## [Ru(SO₄)(OH)(H₂O)₄]- in aqueous media, octahedral, singlet, ligand bound by 1 sulfuryl O; ligand, in any protonation state: sulfate
B3LYP-D4/C-PCM with no outer waters results
O–H bond length of the H with the most positive partial charge: 0.971 Å
zero-point energy (ZPE): 343.0 kJ mol⁻¹
CN(Ru): 6

## aqueous species Au(C₂H₆NO)(H₂O)₂²⁺, square planar, singlet, ligand bound by 1 alcohol O and 1 amine N; ligand, in any protonation state: ethanolamine
B3LYP-D4/C-PCM with no outer waters results
O–H bond length of the H with the most positive partial charge: 0.977 Å
zero-point energy (ZPE): 374.6 kJ mol⁻¹
CN(Au): 4